Computed values

InCu2ScO4 (C2/m), +1% biaxial strain in the (010) plane; PBEsol+U (remark: doubtful); hole mass (harmonic mean over directions): 3.304 m_e
Al4P3N (P-43m); DFT-PBEsol; hole mass (harmonic mean over directions): 0.397 m_e; shear modulus (Hill average): 54.70 GPa; Young's modulus (Hill average): 139.7 GPa; elastic constant C11: 154.4 GPa; elastic constant C12: 79.03 GPa
Bi3SbTe6, sheet, +1.5% biaxial strain in its plane; DFT-PBEsol (remark: doubtful); hole mass (harmonic mean over directions): 0.470 m_e
NaSbO3 (P4/mbm); DFT-r2SCAN (remark: doubtful); hole mass (harmonic mean over directions): 1.270 m_e
γ-Zn3P2O8 (P21/c), +1% uniaxial strain along [010]; DFT-PBEsol; hole mass (harmonic mean over directions): 2.148 m_e; energy relative to the unstrained cell: 0.152 meV/atom; uniaxial stress, positive in tension: 0.587 GPa
Zr2TiO6 (P-3m1); LAK; hole mass (harmonic mean over directions): 0.735 m_e
ordered Sn0.25Si0.75O2 (P2/m); DFT-PBEsol; hole mass (harmonic mean over directions): 1.319 m_e
HgGeSe2 (Pmn2_1), -2.4% biaxial strain in the (001) plane; DFT-PBE (remark: doubtful: it relaxed to a cell whose proportions differ from the given one's by over 8%); hole mass (harmonic mean over directions): 0.951 m_e; energy relative to the unstrained cell: 4.677 meV/atom; mean in-plane stress, positive in tension: -1.127 GPa